Computed values

We ran DFT-r2SCAN on a B interstitial defect (B_i) in Y8Rh3Pd21 [P4/mmm, tetragonal] and found that its binding energy E_b of one inserted B atom is 3.17 eV, its volume occupied by a single inserted B atom is 4.4 Å3 and its Δμ_tot of the cell upon incorporation of a single B atom is 3.23 μ_B.

When interstitial B in Y4Rh3Pt9 [R-3m] is calculated with DFT-r2SCAN, the binding energy E_b of one inserted B atom is 0.21 eV, the volume occupied by a single inserted B atom is 9.7 Å3 and the Δμ_tot of the cell upon incorporation of a single B atom is 0.00 μ_B.